Relaxed structures from a DFT study of interstitial O near the interface of amorphous SiO2 on amorphous InGaZnO4 (model 2)

They can include metastable forms and reference structures, such as a clean host or a free molecule. Learned potentials proposed many of the starting structures, and made any amorphous part.

A periodic cell (Ga20In20O151Si35Zn20, charge +1, net moment 1 μB), relaxed in r2SCAN:
246
Lattice="11 0 0 0 11 0 0 0 26.7144" pbc="T T T"
O 7.086 1.489 0.019
In 0.063 9.011 0.007
Zn 9.063 1.123 0.149
In 8.454 5.888 0.071
O 3.535 9.021 0.162
O 7.284 4.008 0.448
Zn 10.761 3.511 0.559
O 6.762 7.025 0.767
O 6.843 9.609 0.912
O 9.788 10.507 0.942
Ga 2.617 10.49 1.096
Zn 6.057 0.413 1.221
Zn 2.684 7.526 1.234
O 9.78 7.722 1.206
Zn 2.421 2.539 1.648
O 3.977 6.199 1.682
O 4.288 0.026 1.817
O 9.604 2.398 1.781
O 1.452 9.175 1.811
O 1.069 4.048 1.989
O 1.684 0.841 2.145
O 9.085 5.306 2.082
In 8.535 9.126 2.169
Zn 10.653 0.693 2.323
Zn 10.74 6.503 2.332
In 7.891 3.438 2.438
In 5.74 6.641 2.566
O 6.635 1.788 2.892
O 3.631 3.292 2.876
O 1.514 6.806 2.926
In 2.863 5.194 3.182
O 7.503 7.602 3.462
Ga 4.573 10.23 3.476
O 9.037 10.701 3.476
O 6.734 5.011 3.622
Ga 1.614 8.566 3.624
In 0.014 3.565 3.701
O 3.507 8.757 3.728
Ga 8.489 5.933 3.819
O 6.376 10.109 3.768
Zn 4.854 2.364 3.976
Ga 7.494 0.583 4.096
Zn 1.925 0.806 4.2
O 0.161 1.603 4.211
O 9.102 3.998 4.359
O 4.437 6.289 4.398
O 10.083 6.662 4.397
O 3.864 0.605 4.511
O 0.894 9.996 4.624
O 1.511 4.578 5.034
Zn 10.13 0.095 5.085
Zn 6.866 8.652 5.127
O 6.258 1.596 5.304
Ga 5.688 5.142 5.307
O 4.48 3.688 5.49
Ga 3.689 7.718 5.455
O 1.751 7.759 5.538
O 8.573 1.278 5.558
O 4.95 9.069 6.003
Ga 2.729 3.589 6.117
In 0.242 6.267 6.099
O 6.611 6.741 6.115
O 8.233 9.575 6.167
O 2.341 1.747 6.3
In 9.006 3.238 6.355
O 6.993 4.228 6.419
Ga 1 9.426 6.465
In 4.037 0.085 6.561
O 5.956 1.155 6.597
O 10.887 10.967 6.902
O 3.947 6.672 7.029
O 9.503 5.285 7.088
Zn 8.032 0.353 7.308
Ga 7.697 5.8 7.32
O 2.543 9.847 7.347
Ga 0.829 1.459 7.417
O 10.861 3.014 7.356
Zn 5.526 7.769 7.489
O 10.811 8.284 7.452
Zn 6.221 2.908 7.58
Ga 8.999 8.791 7.617
O 2.83 4.088 7.875
O 8.068 2.233 8.109
O 1.039 6.051 8.159
Ga 2.948 5.934 8.363
O 8.141 7.359 8.374
O 4.34 0.585 8.614
Zn 10.945 4.478 8.664
O 8.369 10.089 8.826
Zn 3.281 2.49 8.895
O 1.607 1.418 9.075
O 7.141 5.183 9.066
O 5.378 8.706 9.084
O 5.335 3.041 9.207
Ga 0.624 7.782 9.235
In 3.497 9.661 9.217
O 2.529 7.702 9.552
Ga 8.588 2.652 9.84
O 4.128 5.741 9.829
Ga 8.664 6.133 9.831
Ga 5.624 4.672 10.015
O 9.957 1.469 10.142
O 9.457 4.35 10.131
O 0.482 9.536 10.059
Zn 9.813 10.531 10.077
O 10.279 7.035 10.222
In 6.977 8.917 10.356
In 5.124 1.272 10.545
Ga 0.68 1.974 10.541
O 0.993 3.805 10.828
O 3.51 2.545 10.888
O 7.349 2.138 11.123
O 3.481 10.573 11.095
Ga 3.665 7.061 11.156
O 7.839 7.081 11.193
O 6.069 10.602 11.348
O 8.692 9.707 11.553
Ga 2.677 3.911 11.688
O 5.854 4.729 11.829
In 1.539 10.102 11.767
Zn 10.548 4.657 11.922
O 5.276 7.85 11.888
O 0.871 1.083 12.121
O 2.95 5.674 12.256
In 9.631 7.924 12.262
O 2.677 8.254 12.284
In 7.609 0.39 12.463
Zn 6.934 3.373 12.693
O 10.758 6.29 12.841
In 6.67 6.404 12.822
In 4.356 9.604 12.829
Zn 1.436 7.039 13.206
O 0.282 9.044 13.321
O 6.139 1.823 13.471
O 2.557 3.417 13.455
O 8.087 4.744 13.509
O 10.334 3.468 13.613
O 8.993 0.758 13.836
O 8.146 7.584 13.844
O 2.423 10.469 13.815
In 0.927 2.091 13.919
O 5.589 10.47 14.217
In 3.448 5.069 14.288
O 5.26 6.214 14.435
Si 1.112 9.844 14.505
Si 9.17 4.115 14.577
Si 5.59 0.993 14.768
O 0.152 0.07 15.004
Si 9.507 0.011 15.143
O 2.152 6.507 15.088
O 4.135 1.538 15.239
O 8.917 9.535 15.318
O 8.274 3.053 15.416
Si 8.154 8.127 15.37
O 4.011 8.241 15.604
O 9.845 5.041 15.742
Si 5.283 7.238 15.73
O 1.622 2.463 15.76
O 6.591 8.139 15.822
O 1.413 8.912 15.779
O 6.59 1.174 16.044
Si 2.509 7.769 16.066
Si 3.15 2.414 16.158
O 3.86 3.99 16.17
O 9.182 0.824 16.489
Si 7.973 1.89 16.494
O 8.902 7.281 16.503
O 5.068 6.231 16.976
Si 9.392 5.861 17.074
Si 4.628 4.752 17.449
O 2.557 7.515 17.642
O 3.177 1.96 17.692
O 5.894 3.896 17.876
O 8.19 5.112 17.855
O 7.974 2.463 17.999
O 10.542 6.156 18.171
O 0.757 0.794 18.417
Si 7.39 3.873 18.507
O 3.611 4.85 18.67
Si 2.023 1.785 18.807
Si 2.562 7.937 19.207
O 1.402 3.202 19.272
O 9.869 9.789 19.258
O 2.984 9.474 19.453
Si 10.86 0.063 19.571
Si 10.844 6.559 19.721
O 1.103 7.565 19.764
O 2.893 1.098 19.991
O 3.617 7.062 20.041
O 7.395 3.932 20.114
Si 3.792 5.473 20.168
O 9.933 1.153 20.357
O 9.669 7.434 20.436
O 0.14 5.171 20.522
Si 2.56 10.616 20.536
Si 9.283 9.003 20.602
O 0.962 10.52 20.642
Si 1.267 4.007 20.672
O 5.272 5.29 20.71
O 7.692 9.071 20.964
O 2.668 4.74 21.058
Si 6.496 4.478 21.351
Si 9.394 0.605 21.793
O 0.983 2.881 21.797
O 9.818 9.991 21.834
O 7.769 0.566 21.882
O 3.2 10.479 21.983
O 5.843 3.245 22.164
Si 7.243 10.04 22.22
O 7.335 5.47 22.28
O 5.656 9.879 22.34
O 10.045 1.513 22.957
Si 4.404 10.62 23.027
Si 0.465 2.268 23.186
O 4.885 1.117 23.38
O 9.636 5.034 23.406
O 8.803 7.445 23.356
Si 8.267 5.914 23.52
Si 5.318 2.652 23.551
O 7.865 9.786 23.708
O 1.41 1.224 24.017
O 3.968 3.388 24.137
O 0.458 3.477 24.247
O 0.987 6.001 24.264
Si 8.886 8.71 24.366
O 3.875 9.94 24.388
Si 10.8 4.915 24.492
O 6.502 2.895 24.647
O 3.266 7.355 24.802
O 10.346 9.178 24.805
O 7.579 5.698 24.937
Si 2.105 6.372 25.372
Si 4.021 8.681 25.374
O 5.61 8.392 25.459
Si 1.265 1.258 25.641
Si 3.517 3.531 25.678
O 8.183 8.27 25.797
O 2.8 4.96 25.906
O 10.267 4.941 26.05
O 10.846 1.808 26.207
O 2.436 2.364 26.234
Si 6.444 2.946 26.267
O 1.596 10.805 26.263
O 4.832 3.173 26.602
O 1.341 7.145 26.576
Si 6.76 8.373 26.557

A periodic cell (Ga20In20O151Si35Zn20, charge +1, net moment 1 μB), relaxed in r2SCAN:
246
Lattice="11 0 0 0 11 0 0 0 26.7144" pbc="T T T"
In 10.96 9.035 0.028
O 6.994 1.478 0.136
In 8.432 5.811 0.105
O 3.505 9.065 0.14
Zn 9.018 1.181 0.226
O 7.259 3.97 0.519
Zn 10.734 3.535 0.583
O 6.73 6.919 0.745
Zn 5.867 0.186 0.883
O 6.753 9.493 0.894
O 9.716 10.552 0.979
Ga 2.525 10.523 1.073
Zn 2.64 7.574 1.208
O 9.7 7.802 1.265
O 4.21 0.107 1.735
Zn 2.392 2.53 1.682
O 3.927 6.265 1.675
O 9.555 2.447 1.834
O 1.395 9.189 1.776
O 1.046 4.068 1.986
O 9.126 5.314 2.118
O 1.613 0.85 2.155
In 8.447 9.217 2.233
Zn 10.557 0.715 2.413
Zn 10.661 6.598 2.394
In 7.83 3.454 2.576
In 5.724 6.573 2.568
O 3.591 3.376 2.842
O 1.453 6.862 2.964
In 2.772 5.229 3.12
O 6.574 1.984 3.371
Ga 4.546 10.385 3.417
O 7.434 7.652 3.455
O 8.915 10.798 3.519
O 6.752 5.055 3.597
Ga 1.563 8.638 3.588
In 10.932 3.585 3.655
O 3.441 8.93 3.716
Ga 8.427 5.965 3.845
O 6.32 10.194 3.792
Zn 4.837 2.564 4.032
Zn 1.906 0.855 4.228
O 0.151 1.65 4.261
O 4.33 6.421 4.347
Ga 7.375 0.654 4.39
O 9.093 4.026 4.447
O 9.997 6.747 4.445
O 3.854 0.737 4.475
O 0.87 10.022 4.629
Zn 10.111 0.075 5.101
O 1.367 4.605 5.084
Zn 6.852 8.683 5.086
Ga 3.634 7.872 5.363
O 4.246 3.792 5.503
O 1.762 7.789 5.575
O 8.64 1.266 5.667
Ga 5.103 5.434 5.714
O 6.917 3.347 5.917
O 4.96 9.033 5.994
In 0.197 6.269 6.096
O 8.292 9.486 6.119
Ga 2.529 3.572 6.168
O 6.586 6.787 6.2
O 6.173 0.803 6.304
O 2.326 1.727 6.348
In 9.171 3.154 6.432
In 4.199 0.119 6.483
Ga 1.055 9.446 6.467
O 6.559 4.444 6.593
O 4.022 6.527 6.94
O 9.433 5.239 7.032
O 10.923 10.918 6.962
Zn 7.932 0.258 7.237
O 2.647 9.901 7.282
Ga 7.768 5.939 7.361
Ga 0.874 1.379 7.495
O 10.967 2.991 7.507
Zn 5.517 7.848 7.5
O 10.873 8.276 7.46
Zn 6.18 2.206 7.625
Ga 9.089 8.836 7.603
O 2.74 4.076 7.941
O 8.102 2.28 8.15
O 1.05 6.054 8.155
Ga 2.963 5.93 8.36
O 8.26 7.422 8.434
O 4.455 0.66 8.587
Zn 0.227 4.396 8.847
O 8.392 10.116 8.805
Zn 3.342 2.476 8.878
O 1.694 1.338 9.142
O 5.41 3.037 9.117
O 7.222 5.25 9.056
O 5.382 8.733 9.104
Ga 0.673 7.785 9.222
In 3.516 9.751 9.181
O 2.599 7.705 9.462
O 4.204 5.745 9.775
Ga 8.637 2.67 9.856
Ga 5.706 4.658 9.935
Ga 8.761 6.127 9.86
O 0.542 9.549 10.034
Zn 9.856 10.539 10.045
O 10 1.474 10.178
O 9.508 4.352 10.195
O 10.376 7.024 10.263
In 7.045 8.912 10.322
In 5.192 1.301 10.578
Ga 0.73 1.947 10.56
O 1.041 3.806 10.782
O 3.6 2.592 10.87
O 7.381 2.123 11.123
Ga 3.742 7.068 11.1
O 3.521 10.609 11.075
O 7.907 7.088 11.198
O 6.114 10.587 11.337
O 8.753 9.707 11.532
Ga 2.732 3.93 11.666
O 5.926 4.724 11.76
In 1.583 10.105 11.756
O 5.333 7.844 11.864
Zn 10.568 4.649 11.953
O 0.931 1.087 12.146
O 3.02 5.687 12.219
O 2.725 8.256 12.211
In 9.682 7.92 12.276
In 7.658 0.372 12.451
Zn 6.957 3.368 12.681
In 6.713 6.393 12.798
In 4.412 9.601 12.784
O 10.813 6.279 12.868
Zn 1.5 7.041 13.161
O 0.333 9.04 13.305
O 2.554 3.445 13.43
O 6.159 1.816 13.454
O 8.103 4.731 13.523
O 10.348 3.454 13.619
O 9.017 0.733 13.847
O 8.187 7.571 13.842
O 2.474 10.441 13.802
In 0.95 2.099 13.933
O 5.618 10.46 14.198
In 3.479 5.073 14.278
O 5.291 6.219 14.411
Si 1.157 9.837 14.497
Si 9.185 4.1 14.589
Si 5.616 0.982 14.753
O 0.193 0.065 14.994
O 2.188 6.512 15.069
Si 9.546 10.989 15.149
O 4.16 1.531 15.226
O 8.985 9.501 15.328
O 8.298 3.033 15.428
Si 8.185 8.111 15.369
O 4.041 8.238 15.603
Si 5.315 7.238 15.712
O 1.661 2.482 15.759
O 9.865 5.022 15.752
O 6.616 8.152 15.796
O 1.443 8.909 15.775
O 6.613 1.153 16.031
Si 2.539 7.765 16.062
Si 3.189 2.412 16.156
O 3.908 3.982 16.155
O 9.208 0.801 16.493
Si 7.993 1.864 16.498
O 8.884 7.243 16.516
O 5.112 6.224 16.955
Si 9.412 5.838 17.088
Si 4.665 4.75 17.439
O 2.581 7.512 17.638
O 3.202 1.95 17.687
O 5.925 3.894 17.883
O 8.244 5.067 17.897
O 7.978 2.425 18.007
O 10.574 6.164 18.161
O 0.769 0.784 18.397
Si 7.413 3.838 18.53
O 3.627 4.848 18.642
Si 2.035 1.774 18.792
Si 2.587 7.925 19.208
O 9.873 9.78 19.239
O 1.409 3.191 19.252
Si 10.864 0.055 19.549
O 3.005 9.461 19.466
Si 10.864 6.555 19.718
O 1.132 7.546 19.771
O 2.897 1.087 19.981
O 3.649 7.045 20.029
O 7.401 3.883 20.139
Si 3.802 5.452 20.148
O 9.934 1.145 20.33
O 9.688 7.432 20.427
O 0.14 5.157 20.509
Si 2.559 10.609 20.534
Si 9.288 8.998 20.586
O 0.962 10.507 20.62
Si 1.268 3.994 20.653
O 5.273 5.235 20.694
O 7.693 9.06 20.938
O 2.668 4.729 21.032
Si 6.497 4.45 21.366
Si 9.386 0.603 21.767
O 0.985 2.868 21.778
O 9.813 9.991 21.818
O 7.763 0.555 21.854
O 3.176 10.492 21.994
O 5.86 3.239 22.221
Si 7.23 10.032 22.186
O 7.312 5.477 22.276
O 5.638 9.895 22.284
O 10.022 1.528 22.925
Si 4.401 10.623 23.014
Si 0.446 2.272 23.168
O 4.88 1.113 23.395
O 9.601 5.003 23.394
O 8.788 7.423 23.358
Si 8.243 5.896 23.527
Si 5.308 2.646 23.597
O 7.822 9.76 23.683
O 1.365 1.225 24.019
O 3.952 3.384 24.163
O 0.452 3.485 24.223
O 0.928 6.018 24.259
Si 8.846 8.695 24.36
O 3.904 9.932 24.379
Si 10.765 4.907 24.481
O 6.469 2.854 24.727
O 3.189 7.371 24.791
O 10.29 9.195 24.81
O 7.565 5.665 24.947
Si 2.037 6.387 25.376
Si 3.985 8.668 25.365
O 5.557 8.297 25.454
Si 1.198 1.284 25.642
Si 3.465 3.544 25.694
O 8.144 8.235 25.78
O 2.742 4.974 25.899
O 10.238 4.928 26.039
O 10.784 1.848 26.21
O 2.385 2.372 26.236
O 1.514 10.823 26.249
Si 6.379 2.943 26.346
Si 6.722 8.254 26.537
O 4.77 3.205 26.642
O 1.279 7.159 26.582

A periodic cell (Ga20In20O151Si35Zn20, charge +1, net moment 1 μB), relaxed in r2SCAN:
246
Lattice="11 0 0 0 11 0 0 0 26.7144" pbc="T T T"
In 0.003 9.005 0.014
O 6.962 1.439 0.141
In 8.412 5.78 0.066
O 3.526 9.024 0.145
Zn 8.991 1.131 0.186
O 7.233 3.948 0.523
Zn 10.706 3.482 0.585
O 6.731 6.909 0.729
Zn 5.851 0.139 0.907
O 6.79 9.476 0.851
O 9.727 10.512 0.937
Ga 2.542 10.49 1.084
Zn 2.663 7.531 1.23
O 9.752 7.754 1.24
Zn 2.354 2.568 1.657
O 3.973 6.218 1.681
O 4.212 0.043 1.782
O 9.507 2.377 1.764
O 1.418 9.169 1.805
O 0.994 4.07 1.979
O 1.611 0.854 2.113
O 9.074 5.311 2.083
In 8.496 9.174 2.177
Zn 10.581 0.723 2.344
Zn 10.743 6.509 2.3
In 7.881 3.455 2.554
In 5.735 6.682 2.565
O 1.511 6.816 2.928
O 3.499 3.294 2.956
In 2.881 5.238 3.21
O 6.616 2.002 3.366
O 7.491 7.657 3.437
Ga 4.562 10.271 3.458
O 8.999 10.77 3.473
O 6.752 5.094 3.649
Ga 1.598 8.581 3.625
O 3.494 8.797 3.707
O 6.375 10.157 3.672
In 0.056 3.62 3.76
Ga 8.501 6.003 3.807
Zn 4.827 2.44 4.043
Zn 1.905 0.83 4.146
Ga 7.475 0.602 4.21
O 0.152 1.643 4.227
O 9.14 4.059 4.385
O 4.452 6.362 4.391
O 10.092 6.714 4.395
O 3.832 0.634 4.475
O 0.893 10.025 4.617
Zn 10.123 0.09 5.083
O 1.504 4.645 5.08
Zn 6.891 8.721 5.107
Ga 5.704 5.227 5.318
Ga 3.694 7.784 5.443
O 4.47 3.811 5.489
O 1.759 7.797 5.533
O 8.61 1.363 5.595
O 4.963 9.136 5.97
Ga 2.74 3.66 6.139
In 0.241 6.322 6.115
O 6.631 6.812 6.124
O 8.382 9.543 6.068
O 6.514 0.526 6.16
O 5.701 1.647 6.189
O 2.361 1.816 6.314
In 9.039 3.326 6.383
O 7.015 4.298 6.416
In 3.996 0.177 6.53
Ga 1.008 9.47 6.461
O 10.902 0.011 6.918
O 3.962 6.736 7.018
O 9.517 5.356 7.113
Ga 7.71 5.864 7.33
O 2.56 9.884 7.332
Zn 8.241 0.43 7.368
Ga 0.846 1.503 7.417
O 10.882 3.064 7.399
Zn 5.538 7.845 7.463
O 10.848 8.31 7.457
Zn 6.256 2.961 7.572
Ga 9.031 8.802 7.584
O 2.845 4.141 7.903
O 8.078 2.302 8.124
O 1.069 6.094 8.177
Ga 2.982 5.995 8.363
O 8.152 7.415 8.401
O 4.396 0.623 8.564
Zn 0.048 4.498 8.734
O 8.437 10.114 8.796
Zn 3.312 2.53 8.889
O 1.646 1.444 9.069
O 7.177 5.214 9.071
O 5.407 8.745 9.077
O 5.368 3.078 9.199
Ga 0.657 7.814 9.236
In 3.532 9.706 9.191
O 2.569 7.744 9.551
O 4.172 5.784 9.821
Ga 8.705 6.158 9.833
Ga 8.615 2.696 9.854
Ga 5.657 4.707 10.015
O 9.98 1.494 10.121
O 0.521 9.567 10.055
Zn 9.85 10.549 10.082
O 9.487 4.382 10.159
O 10.312 7.069 10.228
In 7.014 8.923 10.339
In 5.163 1.3 10.515
Ga 0.705 1.991 10.528
O 1.016 3.832 10.8
O 3.546 2.571 10.881
O 7.375 2.161 11.127
Ga 3.699 7.093 11.148
O 3.51 10.609 11.073
O 7.872 7.094 11.201
O 6.097 10.623 11.322
O 8.715 9.723 11.538
Ga 2.702 3.937 11.671
O 5.876 4.752 11.831
In 1.574 10.126 11.761
Zn 10.568 4.671 11.936
O 5.312 7.875 11.877
O 0.888 1.104 12.109
O 2.977 5.699 12.242
In 9.657 7.941 12.265
O 2.714 8.282 12.283
In 7.624 0.403 12.456
Zn 6.947 3.391 12.697
O 10.79 6.306 12.847
In 6.694 6.424 12.825
In 4.393 9.633 12.799
Zn 1.467 7.062 13.197
O 0.311 9.062 13.311
O 2.559 3.443 13.437
O 6.159 1.838 13.471
O 8.098 4.755 13.526
O 10.342 3.471 13.611
O 8.999 0.739 13.844
O 8.171 7.598 13.849
O 2.444 10.496 13.806
In 0.945 2.103 13.91
O 5.617 10.48 14.2
In 3.465 5.085 14.28
O 5.272 6.237 14.432
Si 1.138 9.861 14.498
Si 9.182 4.114 14.583
Si 5.609 1.001 14.762
O 0.172 0.083 14.999
O 2.174 6.524 15.083
Si 9.528 0.004 15.15
O 4.151 1.542 15.231
O 8.966 9.518 15.346
O 8.29 3.047 15.421
Si 8.174 8.126 15.38
O 4.028 8.257 15.629
O 1.641 2.479 15.748
Si 5.298 7.252 15.734
O 9.86 5.03 15.754
O 6.606 8.156 15.819
O 1.436 8.93 15.772
O 6.603 1.169 16.043
Si 2.523 7.78 16.071
Si 3.167 2.418 16.15
O 3.883 3.992 16.159
O 9.198 0.818 16.494
Si 7.987 1.881 16.495
O 8.886 7.255 16.517
O 5.085 6.235 16.975
Si 9.405 5.846 17.087
Si 4.646 4.753 17.441
O 2.548 7.517 17.646
O 3.181 1.952 17.682
O 5.915 3.9 17.868
O 8.229 5.086 17.897
O 7.979 2.444 18.003
O 10.568 6.161 18.164
O 0.756 0.778 18.405
Si 7.4 3.851 18.52
O 3.618 4.834 18.654
Si 2.023 1.77 18.792
Si 2.571 7.918 19.217
O 9.871 9.77 19.245
O 1.395 3.184 19.256
O 2.988 9.455 19.474
Si 10.855 0.05 19.558
Si 10.851 6.543 19.723
O 1.122 7.532 19.793
O 2.892 1.083 19.978
O 3.641 7.039 20.028
O 7.378 3.88 20.128
Si 3.785 5.446 20.157
O 9.916 1.133 20.341
O 9.673 7.42 20.427
O 0.118 5.142 20.514
Si 2.552 10.608 20.538
Si 9.281 8.986 20.587
O 0.954 10.514 20.635
Si 1.251 3.985 20.658
O 5.25 5.225 20.721
O 7.686 9.05 20.941
O 2.646 4.729 21.04
Si 6.487 4.441 21.364
Si 9.381 0.586 21.78
O 0.977 2.854 21.781
O 9.807 9.973 21.824
O 7.758 0.538 21.881
O 3.179 10.489 21.994
O 5.87 3.227 22.232
Si 7.229 10.01 22.199
O 7.324 5.468 22.253
O 5.638 9.87 22.305
O 10.026 1.506 22.939
Si 4.398 10.605 23.021
Si 0.451 2.249 23.172
O 8.819 7.39 23.345
O 4.883 1.094 23.402
O 9.604 4.963 23.396
Si 8.253 5.871 23.508
Si 5.31 2.627 23.601
O 7.832 9.721 23.689
O 1.375 1.197 24.015
O 3.95 3.363 24.164
O 0.466 3.46 24.231
O 0.922 5.996 24.272
Si 8.872 8.661 24.347
O 3.892 9.913 24.384
Si 10.767 4.876 24.486
O 6.46 2.834 24.741
O 3.193 7.345 24.787
O 10.312 9.166 24.8
O 7.55 5.639 24.916
Si 2.043 6.362 25.377
O 5.569 8.28 25.425
Si 3.991 8.642 25.36
Si 1.203 1.246 25.637
Si 3.457 3.518 25.692
O 8.167 8.181 25.762
O 2.744 4.951 25.902
O 10.229 4.892 26.041
O 10.783 1.797 26.194
O 2.375 2.352 26.235
O 1.538 10.787 26.247
Si 6.358 2.908 26.359
Si 6.737 8.235 26.502
O 1.299 7.134 26.592
O 4.75 3.172 26.655

A periodic cell (Ga20In20O151Si35Zn20, charge +2), relaxed in r2SCAN:
246
Lattice="11 0 0 0 11 0 0 0 26.7144" pbc="T T T"
O 7.113 1.506 0.018
In 0.061 9.017 0.004
Zn 9.079 1.136 0.136
In 8.466 5.899 0.072
O 3.541 8.995 0.182
O 7.298 4.023 0.444
Zn 10.803 3.524 0.553
O 6.764 7.026 0.773
O 6.852 9.615 0.907
O 9.788 10.521 0.951
Ga 2.636 10.488 1.097
Zn 6.081 0.427 1.22
O 9.782 7.742 1.215
Zn 2.668 7.531 1.251
Zn 2.475 2.517 1.662
O 3.959 6.194 1.679
O 4.303 0.032 1.806
O 9.649 2.434 1.809
O 1.454 9.181 1.817
O 1.126 4.031 1.996
O 9.098 5.316 2.087
O 1.702 0.833 2.168
In 8.526 9.134 2.18
Zn 10.665 0.699 2.318
Zn 10.731 6.533 2.35
In 7.896 3.444 2.428
In 5.737 6.63 2.559
O 6.661 1.783 2.87
O 3.701 3.293 2.875
O 1.524 6.823 2.908
In 2.853 5.176 3.184
O 7.501 7.602 3.465
Ga 4.586 10.232 3.466
O 9.051 10.709 3.481
O 6.734 5.012 3.615
Ga 1.614 8.578 3.638
In 10.989 3.557 3.663
O 3.508 8.764 3.718
Ga 8.489 5.935 3.823
O 6.39 10.114 3.764
Zn 4.869 2.353 4.021
Ga 7.502 0.598 4.107
Zn 1.93 0.82 4.229
O 0.168 1.604 4.209
O 9.099 4.007 4.363
O 4.434 6.284 4.386
O 10.089 6.674 4.392
O 3.864 0.599 4.506
O 0.88 10.003 4.636
O 1.512 4.581 5.01
Zn 10.144 0.092 5.088
Zn 6.863 8.652 5.125
O 6.273 1.614 5.272
Ga 5.691 5.146 5.302
Ga 3.691 7.714 5.446
O 4.474 3.691 5.509
O 1.75 7.763 5.526
O 8.627 1.262 5.561
O 4.952 9.062 5.991
Ga 2.71 3.596 6.114
In 0.232 6.266 6.105
O 6.608 6.744 6.113
O 8.222 9.58 6.174
O 2.334 1.75 6.278
In 9.011 3.241 6.359
O 6.995 4.234 6.408
Ga 1.006 9.424 6.479
In 4.063 0.077 6.558
O 5.965 1.144 6.578
O 10.899 10.97 6.905
O 3.942 6.666 7.018
O 9.5 5.288 7.079
Zn 8.001 0.357 7.302
Ga 7.698 5.803 7.316
O 2.557 9.849 7.34
Ga 0.833 1.469 7.413
O 10.866 3.022 7.362
Zn 6.203 2.908 7.545
Zn 5.521 7.765 7.486
O 10.81 8.287 7.453
Ga 8.996 8.798 7.626
O 2.809 4.088 7.874
O 8.047 2.234 8.098
O 1.033 6.051 8.156
Ga 2.941 5.945 8.362
O 8.144 7.359 8.376
O 4.342 0.594 8.614
Zn 10.969 4.467 8.695
O 8.362 10.101 8.822
Zn 3.298 2.497 8.891
O 1.626 1.432 9.066
O 7.137 5.182 9.056
O 5.374 8.713 9.072
O 5.315 3.051 9.175
Ga 0.62 7.786 9.241
In 3.494 9.665 9.221
O 2.524 7.704 9.543
Ga 8.576 2.641 9.834
O 4.122 5.742 9.823
Ga 8.659 6.125 9.833
Ga 5.62 4.678 10.005
O 9.96 1.471 10.115
O 9.445 4.341 10.133
O 0.47 9.54 10.057
Zn 9.796 10.535 10.088
O 10.276 7.031 10.225
In 6.961 8.905 10.364
In 5.138 1.276 10.547
Ga 0.679 1.973 10.531
O 0.989 3.809 10.801
O 3.527 2.564 10.879
O 7.326 2.119 11.105
O 3.471 10.579 11.093
Ga 3.666 7.058 11.157
O 7.836 7.075 11.192
O 6.053 10.591 11.346
O 8.677 9.705 11.552
Ga 2.668 3.92 11.68
O 5.857 4.725 11.813
In 1.531 10.102 11.766
Zn 10.527 4.625 11.924
O 5.276 7.851 11.88
O 0.868 1.086 12.109
O 2.948 5.675 12.257
In 9.619 7.93 12.265
O 2.675 8.255 12.274
In 7.572 0.37 12.491
Zn 6.934 3.368 12.683
O 10.779 6.288 12.789
In 6.667 6.393 12.824
In 4.349 9.604 12.832
Zn 1.442 7.045 13.216
O 0.283 9.025 13.319
O 2.544 3.411 13.44
O 6.119 1.834 13.464
O 8.094 4.736 13.489
O 10.336 3.47 13.611
O 8.989 0.765 13.821
O 8.156 7.562 13.844
O 2.414 10.465 13.807
In 0.922 2.081 13.918
O 5.605 10.48 14.197
In 3.436 5.056 14.297
O 5.249 6.205 14.424
Si 1.106 9.839 14.504
Si 9.166 4.114 14.575
Si 5.582 1.001 14.768
O 0.143 0.068 14.986
Si 9.496 0.014 15.131
O 2.143 6.51 15.083
O 4.121 1.527 15.239
O 8.903 9.537 15.288
O 8.273 3.054 15.412
Si 8.151 8.124 15.366
O 4.005 8.238 15.588
O 9.836 5.057 15.728
Si 5.274 7.231 15.72
O 1.617 2.469 15.753
O 6.584 8.132 15.8
O 1.408 8.912 15.778
O 6.584 1.182 16.038
Si 2.505 7.77 16.068
Si 3.143 2.406 16.165
O 3.853 3.981 16.171
O 9.174 0.821 16.478
Si 7.969 1.891 16.493
O 8.9 7.292 16.507
O 5.055 6.227 16.965
Si 9.387 5.867 17.073
Si 4.623 4.748 17.45
O 2.559 7.523 17.642
O 3.162 1.949 17.695
O 8.185 5.112 17.845
O 5.894 3.894 17.868
O 7.974 2.464 17.996
O 10.537 6.156 18.169
O 0.747 0.789 18.429
Si 7.388 3.874 18.502
O 3.609 4.845 18.672
Si 2.013 1.779 18.818
Si 2.558 7.937 19.212
O 1.394 3.198 19.279
O 9.86 9.789 19.271
O 2.98 9.472 19.469
Si 10.853 0.06 19.585
Si 10.838 6.558 19.722
O 1.097 7.562 19.762
O 2.886 1.095 20.003
O 3.614 7.058 20.04
O 7.392 3.935 20.108
Si 3.786 5.469 20.169
O 9.927 1.148 20.375
O 9.662 7.43 20.44
O 0.132 5.169 20.524
Si 9.275 8.998 20.61
Si 2.553 10.614 20.55
Si 1.26 4.007 20.675
O 5.265 5.286 20.717
O 0.955 10.517 20.657
O 7.683 9.067 20.976
O 2.661 4.739 21.061
Si 6.492 4.473 21.345
Si 9.391 0.596 21.811
O 0.975 2.886 21.808
O 7.767 0.561 21.907
O 9.809 9.981 21.85
O 3.19 10.486 22.003
O 5.846 3.236 22.162
Si 7.233 10.036 22.229
O 7.335 5.463 22.278
O 5.646 9.879 22.355
O 10.05 1.499 22.978
Si 4.396 10.623 23.042
Si 0.466 2.264 23.194
O 4.884 1.117 23.405
O 9.634 5.019 23.415
O 8.815 7.435 23.362
Si 8.271 5.907 23.508
Si 5.322 2.652 23.551
O 7.848 9.769 23.722
O 1.421 1.225 24.028
O 3.977 3.396 24.142
O 0.457 3.468 24.265
O 0.986 5.999 24.269
Si 8.884 8.706 24.366
O 3.871 9.941 24.41
Si 10.804 4.909 24.495
O 6.511 2.906 24.645
O 3.269 7.348 24.812
O 10.339 9.189 24.809
O 7.58 5.701 24.933
Si 2.104 6.369 25.377
Si 4.025 8.672 25.38
O 5.614 8.388 25.465
Si 1.284 1.26 25.649
Si 3.529 3.535 25.682
O 8.191 8.248 25.801
O 2.795 4.957 25.917
O 10.272 4.946 26.057
O 10.868 1.808 26.232
O 2.457 2.359 26.249
Si 6.458 2.959 26.262
O 1.608 10.804 26.276
O 4.847 3.183 26.608
O 1.34 7.149 26.58
Si 6.765 8.373 26.559
